Task: estimate the HSE06 on r²SCAN geometries result for an O atom (bonded to 1 Ga and 2 Zn; to 1 Ga and 3 Zn without the defect; 1.77 Å from the defect) at interstitial H (charge -1; as a hydroxyl; nearest metals Zn at 2.3 Å, Zn at 2.4 Å, Ga at 3.0 Å, In at 3.0 Å and Zn at 3.0 Å) in low-density amorphous InGaZnO₄ (5.53 g/cm³) (remark: such values missed their lab check; a learned potential made the glass; metals trap two of the electrons, and in HSE06 such forms are almost never as stable as charge +1; includes a lasting rearrangement of the glass; the sign means little, as η is near 1).
Answer: ¹⁷O quadrupole coupling C_Q (eQV_zz/h) -4.06 MHz